Simulation summary

monoclinic KCdVBr$_6$ (C2/c, No. 15) was studied in r2SCAN+U+rVV10, where its ⟨q$_{Bader}$⟩(K) equals 0.86 e, its ⟨q$_{Bader}$⟩(Cd) equals 1.09 e, its ⟨q$_{Bader}$⟩(V) equals 1.66 e and its ⟨q$_{Bader}$⟩(Br) equals -0.60 e.